crystal  symmetry  method  c-axis resistivity–mean free path product [10⁻¹⁶ Ω m²]
PtTe  #131  PBEsol  64.03